Calculated properties

At the r2SCAN meta-GGA level, an O atom (bonded to 4 In; 2.45 Å from the defect) at an O vacancy (charge +2; the missing O was bonded to 3 In and 1 Zn; nearest metals In at 2.2 Å, In at 2.3 Å, Zn at 2.7 Å, In at 2.7 Å and In at 3.4 Å) in a-InZnO (In:Zn = 5:1) (remark: such values missed their lab check; a learned potential made the glass) shows a C_Q(¹⁷O) of 2.72 MHz and an EFG asymmetry parameter η of 0.39.
According to RPBE ΔSCF on r2SCAN+rVV10 geometries, a C atom (in C13H17HfO; bonded to 3 H and C; 3.1 Å above the adsorbate-free surface's top heavy atom) of reacted Hf(MeCp)2Me(OMe) (split into C13H17HfO (on O) and CH3 (on Ru)) on 0.25 ML O(hcp)/Ru(0001)-(2×2) (adsorbed at a surface density of 0.57 × 10¹⁴ per cm²) (remark: its lab check passed, but had no case like this; other products may be lower) has a C 1s binding energy (referenced to the Fermi level, calibrated to one measured line) of 285.03 eV.
According to r2SCAN meta-GGA, N on C's site next to O on C's site in 4H-SiC [P63mc] (on the hexagonal site of C and the hexagonal site of C, net spin 1 μB at charge +2 and 0 μB at charge +1, in a metastable form at charge +1) (remark: the pair isn't bound at some charges; such values missed their lab check) has an emission linewidth at 0 K for electron capture by the +2 charge state of 0.29 eV.
According to r2SCAN+rVV10, the reaction Ga-O + H2O → Ga-OH + H-O of one molecule with one Ga-O bond in a-InGaZnO4 (at one 2.13 Å bond picked for a low transition state, with the attacked Ga bonded to 5 O, and the leaving O to 2 Zn, 1 In and 1 Ga at angles of 93°, 121° and 129° to the bond) (remark: this method missed its lab check on reaction energies; a learned potential made the glass; other bonds change too; the search is unsure in glasses with a metal; the molecule falls apart with no barrier) has an E(product) − E(empty glass) − E(free molecule) of -0.43 eV.
At the r2SCAN+rVV10 level, Pmn21-HfO2 (polar orthorhombic) as a freestanding (011) slab 5 cation layers thick (indexed on a 3.4 × 5.1 × 3.8 Å cell, with 2 × (O replaced by 2 F) on each face per 43 Å² cell, faces named by its polarization as cut) (remark: not checked against measurements; the film left that phase as it relaxed, and what it became depends on the search) shows an average bond length in cation layer 1 from the positive polar surface of 2.111 angstrom, an average bond length in cation layer 2 from the positive polar surface of 2.127 angstrom, an average bond length in cation layer 3 from the positive polar surface of 2.126 angstrom, an average bond length in cation layer 4 from the positive polar surface of 2.127 angstrom and an average bond length in cation layer 5 from the positive polar surface of 2.111 angstrom.
According to PBE0-D3(BJ)//ωB97X-D3(BJ), the product complex of the gas-phase abstraction Ta(CH3)3Cl2 + CF3 → Ta(CH2)(CH3)2Cl2 + CHF3 (doublet) (remark: not checked against measurements) has an enthalpy relative to the separated reactants at 298 K of -41.8 kJ/mol.
At the r2SCAN+rVV10 level, the reaction N-AlEt2* + N2H4 → N-AlEt(NHNH2)* + C2H6 (co-reactant's ligand exchange; following N-H* + AlEt3 → N-AlEt2* + C2H6; the grafted Al is bonded to one N and two NH2 of the surface) on β-Si3N4(0001) terminated with 6.0 NH2 and 6.0 NH groups per nm² (slab area 1.50 nm² per cell) shows a TS bond length of the new H-C bond of 1.83 angstrom, a TS bond length of the new Al-N bond of 2.01 angstrom, a TS bond length of the scissile N-H bond of 1.08 angstrom, a TS bond length of the scissile Al-C bond of 2.91 angstrom and a lower bound on the magnitude of the TS imaginary frequency of 220 cm-1.
At the r2SCAN+rVV10 on rev-vdW-DF2 geometries level, an ordered monolayer of the amine C12H27N (R-NH2 → RNH2*, R = dodecyl) on bare hexagonal La2O3(0001) (4.99 molecules per nm², 2 per cell) (remark: this kind of calculation missed its lab check; such changes were mostly too negative) shows a change in work function after coating, taken as the vacuum-level step with band bending neglected of -1.38 eV.
At the transition-state theory with Eckart tunneling on ωB97M-V//ωB97X-D3(BJ) level, the gas-phase silylation Zr(N(CH3)2)4 + SiH4 → Zr(N(CH3)2)3(SiH3) + HN(CH3)2 (remark: not checked against measurements) shows a log10 of the reaction efficiency k/k_coll at 100 °C in the high-pressure limit of -19.1, a log10 of the reaction efficiency k/k_coll at 200 °C in the high-pressure limit of -15.9, a log10 of the reaction efficiency k/k_coll at 300 °C in the high-pressure limit of -13.7 and a log10 of the reaction efficiency k/k_coll at 400 °C in the high-pressure limit of -12.2.
According to r2SCAN meta-GGA, P on S's site in zinc-blende ZnS [F-43m] (charge +3, C1 symmetry, local vibrational mode: the 3rd highest of 4 found about its light atoms, mostly of atoms other than the defect's P, in a phonon gap) (remark: its lab check passed, but had no case like this; the defect has a further local mode, which wasn't calculated; the cell may be too small) has an isotopic shift of the harmonic frequency on replacing ³²S with ³⁴S at one site 2.19 Å from the P atom of the defect of -3.2 cm-1.
At the HISS level, an Ir-for-Zr substitution in baddeleyite (ZrO2) (overall spin moment 2 μB when the defect charge is +1, 1 μB when it is 0) (remark: the spin is unsure; the host also self-traps holes; such values missed their lab check) shows a photoluminescence linewidth at 0 K for recombination of a valence-band hole with the defect in charge state 0 of 0.53 eV.
According to r2SCAN on r2SCAN+rVV10 geometries, a Sc atom (in C10H10O3Sc; bonded to 6 C, and to 2 O of the surface) of the adsorbed product of the step O-Sc(C5H5)2* + O3 → O-Sc(C5H5)(C5H5O3)* (earlier: ScCp3 binds at O-H and loses Cp as CpH) on OH-terminated α-cristobalite SiO2(101) bearing 4.9 single Si–OH groups per square nanometer (adsorbed at a surface density of 0.61 × 10¹⁴ per cm²) (remark: the product may have lower forms) has a ground-state QTAIM charge of Sc of 1.93 e, a net Bader charge of the core-ionized scandium atom, core-hole charge included of 1.82 e and a core-hole-induced increase in the adsorbate's Bader electron count (overestimates CT) of 0.27.
At the r2SCAN meta-GGA level, a Zn atom (bonded to 4 O; 2.97 Å from the defect) at interstitial H (charge -1; as a hydroxyl; nearest metals Zn at 2.3 Å, Zn at 2.4 Å, In at 2.8 Å, Zn at 3.0 Å and In at 3.0 Å) in a-InZnO (In:Zn = 1:2) (remark: not checked against measurements; a learned potential made the glass; it may ionize in a larger cell; metals trap two of the electrons, and in HSE06 such forms are almost never as stable as charge +1; without the cell's charged background, about 0.2 eV higher per unit of positive charge; with the core hole its sign may differ) shows an initial-state ΔBE(Zn 1s) vs. the Zn mean in the defect-free film of -0.12 eV and a Zn 1s binding energy shift without final-state effects, relative to the same atom in the absence of the defect of -0.28 eV.
According to RPBE on r2SCAN geometries, In on Si's site in TaSi2 [P6222] (rich limits set by the pure elements or spontaneous vacancies, ignoring other compounds) (remark: not checked against measurements) has a solution energy of In under Ta-rich conditions, relative to bulk In of 1.34 eV and a solution energy of In under Si-rich conditions, relative to bulk In of 2.01 eV.
According to harmonic transition-state theory on RPBE//rev-vdW-DF2, the reaction Rh(acac)(cod)* → Rh(CH3C(O)CHC(CH2)O)(cod)* + H* on Rh(111) precovered with 5.7 CO per nm² (1.57 nm² cell, acac: acetylacetonate, cod: 1,5-cyclooctadiene) (remark: any barrier to entering the layer is left out; may be too fast, as any rise to the separated fragments isn't counted) has a common logarithm of the reaction probability per surface collision from the gas phase at 300 °C, layer blocking not included of -22.5.
At the HSE06 ΔSCF level, an N atom (bonded to 3 Si at 1.73 to 1.77 Å; 3.2 Å from the defect's centre; 5.2 Å into the amorphous Si3N4 from the other interface) at a Si dangling bond (backed by three N) (charge -1; 5.4 Å into the amorphous Si3N4 from the interface) in a stack of SiO2/Si3N4 (model 2) (remark: atoms' shifts narrowly missed their lab check; one small model of the interface; the defect has rebonded away from its first site) shows a nitrogen 1s binding energy minus its average over the interior of the amorphous Si3N4 lacking the defect of 0.17 eV.